Simulation summary

Compound, Symmetry, System, Method, Remark, Result
lithium tetrathiophosphate, I-42m, -, LDA, -, lowest q = 0 optical phonon frequency ν_opt (minus sign if imaginary) 90.63 1/cm; average electronic part of the relative permittivity 4.508; direction-averaged n(0) 2.123; birefringence (n_e − n_o) 0.059
GeNbSi2C3Sn, Cm, -, r2SCAN, -, lowest q = 0 optical phonon frequency ν_opt (minus sign if imaginary) 125.3 1/cm
GaAl4N5, Immm, under 6 GPa, HSE06, -, calculated smallest direct gap 5.042 eV
MgPb4SSe4, R3m, -, LDA, -, m_e* 0.70 m₀
Co2SiGe2, P-3m1, -, SevenNet-l3i5 (machine-learned potential), -, volume per atom 13.3 Å³/atom
La2Y2GePTe2, P2/m, -, AM05, doubtful: it includes the strain energy of another functional's geometry, mixing energy relative to La4GePTe2 and Y4GePTe2 in the P2/m structure 25.28 meV atom⁻¹
CaLa2CrO6, R-3, -, r2SCAN, -, maximum local spin moment 1.827 μ_B
Tl2Al2SeTe3, P3m1, -, rVV10, -, lowest q = 0 optical phonon frequency ν_opt (minus sign if imaginary) 15.64 1/cm
IrClBr3, Cc, -, r2SCAN+D3(BJ), -, E_form -0.53 eV atom⁻¹
Ba4O3, P-43m, +1.2% (111) biaxial strain, MACE-MPA-0 (machine-learned potential), -, lowest q = 0 optical phonon frequency ν_opt (minus sign if imaginary) 67.76 1/cm
Ba2CoAuN, P4/mmm, under 4.5 GPa, PBEsol, without LO-TO splitting, highest optical phonon frequency at Γ 867 1/cm
CdMgZnTe3, Cc, -, evGW0@r2SCAN, -, calculated band gap E_g 2.65 eV
Nb2PtNi, P4/mmm, -, LDA, -, E_form -0.41 eV atom⁻¹
Ca2SnGeAs4, I-4, -, PBEsol, -, harmonic average of the effective mass of holes over crystal directions 0.196 m₀
KSc2F7, Cmmm, -, r2SCAN+D3(BJ)-ATM, doubtful: it includes the strain energy of another functional's geometry, E_form -4.09 eV atom⁻¹
InGaAl2N4, C2/m, under 12 GPa, PBEsol, without LO-TO splitting, highest optical phonon frequency at Γ 723 1/cm